Simulation summary

With MACE-MPA-0 (machine-learned potential), we obtain for BaCuSn$_{3}$ (I4mm, no. 107) (biaxial ε$_{∥}$ = +1%, (100) plane) an elastic strain energy of 0.842 meV/atom and a mean in-plane stress σ$_{∥}$ (positive = tensile) of 0.482 GPa. With DFT (r2SCAN), we obtain for NaScAg2Cl6 (R3) (-0.75% biaxial strain in the (0001) plane) an elastic strain energy of 0.388 meV/atom and a mean in-plane stress σ$_{∥}$ (positive = tensile) of -0.346 GPa.